Simulation summary

* hexagonal Ba3CrN3 [P63/m]: fully quasi-harmonic phonons in HSE06 (with r²SCAN's k-mesh correction) αV/3 (300 K, full QHA, HSE06) 14.5 ppm/K
* tetragonal ordered InAs0.5P0.5 [P-4m2]: fully quasi-harmonic phonons in HSE06 (with r²SCAN's k-mesh correction) αV/3 (300 K, full QHA, HSE06) 5.2 ppm/K
* Ca2AgTaO6 [P21/m]: fully quasi-harmonic phonons in HSE06 (with r²SCAN's k-mesh correction) αV/3 (300 K, full QHA, HSE06) 8.0 ppm/K
* monoclinic ordered MgSiAs1.5P0.5 [C2]: fully quasi-harmonic phonons in HSE06 (with r²SCAN's k-mesh correction) αV/3 (300 K, full QHA, HSE06) 4.2 ppm/K